Simulation summary

r2SCAN predicts that Sb2Si2Zr5 in Cmce has a bulk modulus K of 119 GPa. r2SCAN gives the barium magnesium gallium nitride BaMg2Ga2N4 in Cm a bulk modulus K of 129 GPa.